Computed values

formula	symmetry	functional	remark	result
K4BeAs2	R-3m	HSE06 with spin–orbit coupling	-	number density of carriers of each sign without doping at 900 K 9.9e+15 cm⁻³
RhSbS	P213	r2SCAN with spin–orbit coupling	The undoped crystal's own electrons and holes change the coefficient by 10 μV/K or more up to 10¹⁸ per cm³ at 900 K, and the second set's often at heavier doping and lower temperature too. Those values hang on the gap, and on giving electrons and holes the same relaxation time. r2SCAN usually makes a gap too narrow. HSE06 gives these bands a gap of 1.43 eV	number density of carriers of each sign without doping at 600 K 1.6e+16 cm⁻³; number density of carriers of each sign without doping at 900 K 8.8e+17 cm⁻³
AgNbO3	Pm-3m	r2SCAN with spin–orbit coupling	-	number density of carriers of each sign without doping at 900 K 1.1e+16 cm⁻³
GeSb2Se4	R-3m	HSE06 with spin–orbit coupling	-	number density of carriers of each sign without doping at 300 K 5.6e+15 cm⁻³; number density of carriers of each sign without doping at 600 K 3.8e+17 cm⁻³; number density of carriers of each sign without doping at 900 K 2.8e+18 cm⁻³
Tl2Se3 (thallium(III) selenide)	C2/c	r2SCAN with spin–orbit coupling	The undoped crystal's own electrons and holes change the coefficient by 10 μV/K or more up to 10¹⁸ per cm³ at 600 K and up to 10¹⁹ at 900 K, and the second set's often at heavier doping and lower temperature too. Those values, of which some even have their sign reversed, hang on the gap, and on giving electrons and holes the same relaxation time. r2SCAN usually makes a gap too narrow. HSE06 gives these bands a gap of 0.97 eV	number density of carriers of each sign without doping at 600 K 6.2e+16 cm⁻³; number density of carriers of each sign without doping at 900 K 1.7e+18 cm⁻³
ZrGeTeSe3	Cmc21	r2SCAN with spin–orbit coupling	The undoped crystal's own electrons and holes change the coefficient by 10 μV/K or more up to 10¹⁸ per cm³ at 600 K and up to 10¹⁹ at 900 K, and the second set's often at heavier doping and lower temperature too. Those values hang on the gap, and on giving electrons and holes the same relaxation time. r2SCAN usually makes a gap too narrow. HSE06 gives these bands a gap of 0.86 eV	number density of carriers of each sign without doping at 300 K 3.7e+14 cm⁻³; number density of carriers of each sign without doping at 600 K 2.5e+17 cm⁻³; number density of carriers of each sign without doping at 900 K 3.1e+18 cm⁻³
ordered BaZr0.5Ti0.5S3	R-3m	HSE06 with spin–orbit coupling	-	number density of carriers of each sign without doping at 600 K 5.8e+16 cm⁻³; number density of carriers of each sign without doping at 900 K 1.1e+18 cm⁻³
GeAsTe3	P-31m	r2SCAN with spin–orbit coupling	The undoped crystal's own electrons and holes change the coefficient by 10 μV/K or more up to 10¹⁹ per cm³ at 600 K and up to 10²⁰ at 900 K, and the second set's often at heavier doping and lower temperature too. Those values, of which some even have their sign reversed, hang on the gap, and on giving electrons and holes the same relaxation time. r2SCAN usually makes a gap too narrow. HSE06 gives these bands a gap of 0.53 eV	number density of carriers of each sign without doping at 300 K 1e+16 cm⁻³; number density of carriers of each sign without doping at 600 K 1.1e+18 cm⁻³; number density of carriers of each sign without doping at 900 K 8e+18 cm⁻³
Cs2PdAs2	Cmcm	HSE06 with spin–orbit coupling	-	number density of carriers of each sign without doping at 900 K 6e+16 cm⁻³
NaCl-type terbium nitride	-	HSE06	-	number density of carriers of each sign without doping at 600 K 2.5e+16 cm⁻³; number density of carriers of each sign without doping at 900 K 6.4e+17 cm⁻³
NdRuAsO	P4/nmm	r2SCAN with spin–orbit coupling	The undoped crystal's own electrons and holes change the coefficient by 10 μV/K or more up to 10²¹ per cm³ at 300 K, up to 10²¹ at 600 K and up to 10²¹ at 900 K, and the second set's often at heavier doping and lower temperature too. Those values hang on the overlap, and on giving electrons and holes the same relaxation time. r2SCAN can close a real gap. In the DFT code and without spin-orbit coupling, HSE06 gives these bands no gap	number density of carriers of each sign without doping at 300 K 1.9e+21 cm⁻³; number density of carriers of each sign without doping at 600 K 1.9e+21 cm⁻³; number density of carriers of each sign without doping at 900 K 2e+21 cm⁻³
NbSiAs	P4/nmm	HSE06 with spin–orbit coupling	-	number density of carriers of each sign without doping at 300 K 3.6e+20 cm⁻³; number density of carriers of each sign without doping at 600 K 4.8e+20 cm⁻³; number density of carriers of each sign without doping at 900 K 6.4e+20 cm⁻³
Cs2Se3	Cmc21	HSE06 with spin–orbit coupling	-	number density of carriers of each sign without doping at 900 K 1.2e+16 cm⁻³
AlSb (aluminum antimonide)	F-43m	r2SCAN with spin–orbit coupling	-	number density of carriers of each sign without doping at 600 K 2.7e+14 cm⁻³; number density of carriers of each sign without doping at 900 K 3.4e+16 cm⁻³
Bi2O2S (bismuth oxysulfide)	Pnnm	r2SCAN with spin–orbit coupling	The undoped crystal's own electrons and holes change the coefficient by 10 μV/K or more up to 10¹⁸ per cm³ at 900 K, and the second set's often at heavier doping and lower temperature too. Those values hang on the gap, and on giving electrons and holes the same relaxation time. r2SCAN usually makes a gap too narrow. HSE06 gives these bands a gap of 1.25 eV	number density of carriers of each sign without doping at 600 K 8.1e+15 cm⁻³; number density of carriers of each sign without doping at 900 K 3.3e+17 cm⁻³
Cu2CdGeS4 (copper cadmium germanium sulfide)	I-42m	r2SCAN with spin–orbit coupling	The undoped crystal's own electrons and holes change the coefficient by 10 μV/K or more up to 10¹⁹ per cm³ at 900 K, and the second set's often at heavier doping and lower temperature too. Those values hang on the gap, and on giving electrons and holes the same relaxation time. r2SCAN usually makes a gap too narrow. HSE06 gives these bands a gap of 1.60 eV	number density of carriers of each sign without doping at 600 K 2.4e+16 cm⁻³; number density of carriers of each sign without doping at 900 K 5.7e+17 cm⁻³
ordered GaSb0.5P0.5	P-4m2	HSE06 with spin–orbit coupling	-	number density of carriers of each sign without doping at 600 K 1e+16 cm⁻³; number density of carriers of each sign without doping at 900 K 2.5e+17 cm⁻³
defect chalcopyrite zinc gallium telluride	-	r2SCAN with spin–orbit coupling	-	number density of carriers of each sign without doping at 600 K 5.5e+14 cm⁻³; number density of carriers of each sign without doping at 900 K 5.3e+16 cm⁻³
ordered Hf0.5Ti0.5S2	C2/m	r2SCAN with spin–orbit coupling	The undoped crystal's own electrons and holes change the coefficient by 10 μV/K or more up to 10¹⁸ per cm³ at 600 K and up to 10¹⁹ at 900 K, and the second set's often at heavier doping and lower temperature too. Those values hang on the gap, and on giving electrons and holes the same relaxation time. r2SCAN usually makes a gap too narrow. HSE06 gives these bands a gap of 1.09 eV	number density of carriers of each sign without doping at 300 K 1.3e+15 cm⁻³; number density of carriers of each sign without doping at 600 K 9.3e+17 cm⁻³; number density of carriers of each sign without doping at 900 K 1.1e+19 cm⁻³
chalcopyrite zinc tin nitride	I-42d	r2SCAN with spin–orbit coupling	The undoped crystal's own electrons and holes change the coefficient by 10 μV/K or more up to 10¹⁹ per cm³ at 600 K and up to 10²⁰ at 900 K, and the second set's often at heavier doping and lower temperature too. Those values, of which some even have their sign reversed, hang on the gap, and on giving electrons and holes the same relaxation time. r2SCAN usually makes a gap too narrow. HSE06 gives these bands a gap of 1.18 eV	number density of carriers of each sign without doping at 300 K 3.2e+15 cm⁻³; number density of carriers of each sign without doping at 600 K 4.4e+17 cm⁻³; number density of carriers of each sign without doping at 900 K 2.9e+18 cm⁻³
Ba2Zn2Bi2O	P63/mmc	HSE06 with spin–orbit coupling	-	number density of carriers of each sign without doping at 300 K 2.1e+17 cm⁻³; number density of carriers of each sign without doping at 600 K 1.4e+18 cm⁻³; number density of carriers of each sign without doping at 900 K 5.6e+18 cm⁻³
Ca6Te5Se	C2/m	r2SCAN with spin–orbit coupling	-	number density of carriers of each sign without doping at 900 K 2e+15 cm⁻³
CuAuGa2S4	I-4	r2SCAN with spin–orbit coupling	The undoped crystal's own electrons and holes change the coefficient by 10 μV/K or more up to 10¹⁹ per cm³ at 900 K, and the second set's often at heavier doping and lower temperature too. Those values hang on the gap, and on giving electrons and holes the same relaxation time. r2SCAN usually makes a gap too narrow. HSE06 gives these bands a gap of 1.59 eV	number density of carriers of each sign without doping at 600 K 1.4e+16 cm⁻³; number density of carriers of each sign without doping at 900 K 4e+17 cm⁻³
RhNb3(PO4)6	R3	r2SCAN with spin–orbit coupling	The undoped crystal's own electrons and holes change the coefficient by 10 μV/K or more up to 10¹⁸ per cm³ at 900 K, and the second set's often at heavier doping and lower temperature too. Those values hang on the gap, and on giving electrons and holes the same relaxation time. r2SCAN usually makes a gap too narrow. HSE06 gives these bands a gap of 3.23 eV; The holes are so heavy that they may hop rather than move in bands, which the calculation assumes	number density of carriers of each sign without doping at 900 K 2e+16 cm⁻³